Crystal, Space group, System, Functional, Remark, "Biaxial strain coefficient of the formation energy ((001) plane, tensile strain positive) in charge state +1, Fermi energy at the valence-band maximum [meV/%]", "Strain sensitivity of the charged-state formation energy at the VBM, q = +1, uniaxial tensile stress along [100], signed per unit tensile strain [meV/%]"
polar orthorhombic hafnia, "Pca2₁, No. 29", "V_O–Ti_Hf center, lowest formation energy configuration for each q", HSE, the supercell may bias an open shell's anisotropy; not checked against measurements, -5, -9